DFT results

When AlOBr (Pmmn) is calculated with DFT-r2SCAN, the high-frequency dielectric constant ε∞ (r2SCAN) is 3.35.